Simulation summary

We ran TPSS on CaZnO2 (Cmcm) and found that its theoretical min. direct gap is 2.286 eV.
When TlBiS2 (R-3m) (at 2 GPa) is calculated with r²SCAN, the relative volume change is -3.923 %.
We ran AM05 on ZrTiNb2N4 (Pmmm) (on the lattice of ZrTiV2N4) and found that its N(E) within ~0.2 eV of E_F is 0.412 states/eV per atom.
When Ni2GaAl (P6_3/mmc) is calculated with PBEsol, the ρ(300 K) is 6.7 μΩ-cm.
When HfMoGe (Pnma) (-1% biaxial strain in the (010) plane) is calculated with HISS, the average volume per atom is 16.7 Å³/atom.
We ran r²SCAN on K5H4F (C2/m) and found that its average volume per atom is 21.6 Å³/atom.
When Cs2SnCl4I2 (I4/mmm) is calculated with PET-OMAD-S (machine-learned potential), the E_f is -1.40 eV atom⁻¹.
We ran PBEsol on ScAg3As2O8 (C2/m) (+1% uniaxial strain along [010]) and found that its average volume per atom is 13.2 Å³/atom.